Q: What does DFT (PBE) give for Pb2ZrTiO6 (P4mm)?
A: The volume is 14.3 Å³/atom.

Q: What does DFT (r2SCAN) give for CdMnSe2 (Cm) (+2.25% uniaxial strain along [001])?
A: The mean electron mass is 0.18 m_e.

Task: estimate the PBE+U result for perovskite GdTiO3.
Answer: largest spin moment on one atom 6.800 μB

Task: estimate the revPBE result for CuInC2O6 (R-3) (remark: doubtful: it includes the strain energy of another functional's geometry).
Answer: energy of formation -1.16 eV/atom

Task: estimate the DFT (PBEsol) result for antiperovskite Fe3ZnC (+0.8% biaxial strain in the (001) plane).
Answer: volume 10.5 Å³/atom

Task: estimate the DFT (PBEsol) result for indium gallium aluminum nitride (InGaAl2N4) (Pm) (-1.2% biaxial strain in the (010) plane).
Answer: hole mass (harmonic mean over directions) 0.609 m_e, energy relative to the unstrained cell 3.930 meV/atom and mean in-plane stress, positive in tension -4.296 GPa

Task: estimate the DFT (PBEsol) result for the Co-Cu compound Co3Cu (I4/mmm) (+1.6% biaxial strain in the (110) plane, other dimensions held).
Answer: net moment 1.27 μB/atom

Task: estimate the PBE+U result for chromium manganese oxide (Cr7MnO12) (R-3).
Answer: net moment 1.25 μB/atom

Task: estimate the DFT (r2SCAN) result for HfSiO4 (P2).
Answer: density 4.882 g/cm³, mean distance to the nearest neighbour 1.708 Å, lattice constant a 5.850 Å, lattice constant b 5.548 Å, lattice constant c 8.652 Å and β of the conventional cell 100.5 °
Measurements on HfSiO4 (phase not stated) find a density of 6.97 g/cm³.

Q: What does MACE-MPA-0 (machine-learned potential) give for TiNb2CN2 (I4mm)?
A: The shear modulus (Hill average) is 141.5 GPa, the Young's modulus (Hill average) is 364.7 GPa, the elastic constant C11 is 504.0 GPa, the elastic constant C12 is 277.6 GPa, the elastic constant C13 is 149.0 GPa and the elastic constant C33 is 461.4 GPa.

Q: What does DFT (PBEsol) give for CoPdGeSi (Pm)?
A: The density of states within about 0.2 eV of the Fermi level is 0.366 states/eV per atom.

Task: estimate the DFT (PBE) result for In2AlN3 (P-3m1) (at 4 GPa) (remark: without LO-TO splitting).
Answer: top optical phonon 602 cm-1